Computed values

HSE06 hybrid DFT run on bixbyite In2O3 (Ia-3), Al on In's site next to Mo on In's site, charge +1, spin 1, on the In site with 6 O at a mean 2.18 Å and the In site with 6 O at a mean 2.19 Å, about C1 symmetry, nucleus: In with 6 O at 2.12 to 2.26 Å, 3.3 Å from the atom with the most spin finished: indium-115 quadrupole coupling constant eQV_zz/h = 143 MHz, asymmetry parameter η = 0.57, ∫(ρ↑ − ρ↓) dV over the atom's Voronoi cell = 0.009 electrons, s contribution to the site's PAW-sphere spin magnetisation = 0.008 electrons, Np↑ − Np↓ in the atom's PAW sphere = 0.002 electrons